crystal & symmetry & case & functional & result \\
\hline
tetragonal SrEu9Si6 & I4/m & - & PBE+U & lattice constant a 7.931 angstrom; c-axis lattice parameter 15.49 angstrom \\
orthorhombic Ir5Ni & Amm2 & under 8 GPa pressure & DFT-PBEsol & density of electronic states g(E) within roughly 0.2 eV on either side of the Fermi level 1.291 states/eV per atom \\
monoclinic Hf2PtS2Se4 & Cm & - & rev-vdW-DF2 & conduction-band effective mass 1.39 m₀ \\
tetragonal Mn2IrCo3Ga2 & P-4m2 & - & BLYP & density of electronic states g(E) within roughly 0.2 eV on either side of the Fermi level 0.561 states/eV per atom; spin polarisation in the vicinity of the Fermi level 72.76 %; largest on-site spin moment 2.904 Bohr magnetons \\